Calculated properties

| crystal | symmetry | system | theory | remark | result | measured |
|---|---|---|---|---|---|---|
| MgZr6N | P-1 | (010) surface | DFT-r2SCAN | on (010), with the saddle 0.90 eV below the gas | energy barrier for dissociating gaseous H2O on the surface (r²SCAN) 0.00 eV | - |
| SmPd2Ga2 | I4/mmm | - | DFT-r2SCAN | 4f moments left out | total magnetic moment per atom 0.00 Bohr magnetons per atom | - |
| chalcopyrite ZnSnAs2 | I-42d | (001) surface | r2SCAN+rVV10 | - | surface energy per unit area 0.88 J/m^2 | - |
| Hf2ReOs | Fm-3m | - | DFT-r2SCAN | - | density 17.72 g/cm^3; cohesive energy 7.66 eV per atom; electronic density of states at the Fermi level N(E_F) 0.77 per eV per atom | - |
| ZrMoN2(212) surface | Pnma | - | DFT-r2SCAN | - | WF 3.41 eV | - |
| Cu3SbSe4(102) surface | I-42m | - | DFT-r2SCAN | on (102), O next to Cu, H to Se | dissociation barrier of adsorbed H2O (r2SCAN) 1.62 eV; energy barrier for dissociating gaseous H2O on the surface (r²SCAN) 1.17 eV; r2SCAN final-state (FS) energy of H2O split into neighbouring adsorbates 1.00 eV; energy of the H2O dissociation transition state with the r2SCAN functional 1.167 eV | - |
| Ti12Sn3SiO32 | C2 | (10-1) surface | DFT-r2SCAN | - | surface energy per unit area 1.61 J/m^2 | - |
| CsBF4 (cesium tetrafluoroborate) | Pnma | - | a fit to the RPA's screening (on r2SCAN's bands) | - | range-separation parameter 1.40 Å⁻¹ | - |
| stannite CuZn2InS4 | - | - | r2SCAN+rVV10 | - | γ_(001) for the most stable termination 0.889 J/m^2 | - |
| CdGe2O5 | P-1 | - | DFT-r2SCAN | no self-trapped carrier was found | self-trapping energy E_ST for electrons 0.00 eV; self-trapping energy E_ST of an electron polaron on a metal or metalloid atom 0.00 eV | - |
| CaGd2BeO5 | Pna21 | - | DFT-r2SCAN | - | E_form -3.44 eV per atom | - |
| BiTeSe4(10-2) surface | P2/m | - | r2SCAN+D3 | perhaps lowered by a distortion | surface energy per unit area 0.24 J/m^2 | - |
| BeGeN2 | Pmc21 | - | DFT-r2SCAN | - | cell volume per atom 9.2 Å^3/atom | - |
| wurtzite MgSe | P63mc | interstitial S | the study of a defect in DD-RSH-CAM (with r2SCAN+rVV10's lattice and size correction) | - | DD-RSH-CAM donor ionization energy 3.55 eV; acceptor charge transition level (CTL) of the defect above E_V in DD-RSH-CAM 3.33 eV; deepest defect level from the nearest band edge (DD-RSH-CAM) 1.29 eV | - |
| Ag24Sb7CS32 | Cm | (11-1) surface | DFT-r2SCAN | - | surface energy per unit area 0.28 J/m^2 | - |
| AgPbSbTe3 | Imm2 | neutral silver vacancy | r2SCAN+rVV10 | - | total magnetic moment difference (cell with one vacancy minus perfect cell) 0.00 μB | - |
| TaV5C3 | C2/m | - | DFT-r2SCAN | - | E_form -0.48 eV per atom | - |
| MgCo2Ge2 | I4/mmm | - | DFT-r2SCAN | - | cell volume per atom 14.7 Å^3/atom | - |
| In3Te2 | P-3m1 | - | DFT-r2SCAN | - | cell volume per atom 32.8 Å^3/atom | - |
| CdIn4As4Se | R3m | start: HSE06 | GW (G0W0@HSE06) | - | calculated energy band gap 0.51 eV | - |
| Ag3Hg2In3Te8 | P-4 | interstitial nickel atom | the study of a defect (r2SCAN+rVV10, against HSE06's band edges) | - | defect formation enthalpy at mid-gap E_F under the growth conditions most favourable to the defect 1.58 eV; interstitial formation energy at mid-gap (elemental reference) 1.33 eV | - |
| Hf2CdBi2 | I4/mmm | - | DFT-r2SCAN | the magnetic order is undecided | largest site-resolved magnetic moment 0.20 μB; magnetization 0.06 T; magnitude of the spin polarisation P at the Fermi energy 11 %; lowest energy among non-FM spin configurations, referenced to FM -0.2 meV per magnetic atom | - |
| BiAlS3 | Ama2 | neutral sulfur vacancy, S-rich chemical potentials | HSE06+D3 | - | formation energy E_f 2.76 eV | - |
| tetragonal iron(II) sulfide | - | nonmagnetic calculation | DFT-r2SCAN | - | calculated energy band gap 0.00 eV | FeS (P-62c): band gap 0.1 eV (p-type) |
| Dy4CrGa12 | Im-3m | - | DFT-r2SCAN | - | E_form -0.56 eV per atom | - |
| Au4In3Sn2Sb | P3m1 | - | r2SCAN+rVV10 | - | modulus of elasticity in shear 16 GPa; modulus of elasticity in tension 46 GPa | - |
| LuInO3 | P63cm | - | DFT-HSE06 | - | calculated minimum vertical gap between the valence and conduction bands 3.60 eV; calculated band-gap energy (incl. SOC) 3.36 eV; density 8.27 g/cm^3; E_compound − E_competing phases 25 meV/atom | density 8.3 g/cm³ |
| CaNiIn2 | Cmcm | - | r2SCAN+rVV10 | - | bulk modulus K 67 GPa | - |
| MgSb2O6 (magnesium antimonate) | P-31m | - | r2SCAN+U, scaled to measurement | - | photoluminescence (PL) emission energy of divalent manganese from r2SCAN with a Hubbard U correction 2.16 eV | - |
| NbV(111) surface | Pm-3m | - | DFT-r2SCAN | - | surface energy per unit area 2.43 J/m^2 | - |
| Zr6O | P-31m | - | DFT-PBEsol | - | calculated energy band gap 0.00 eV | - |
| Cu2AlSe3 | Cc | - | DFT-r2SCAN | - | modulus of elasticity in shear 24 GPa; modulus of elasticity in tension 64 GPa | - |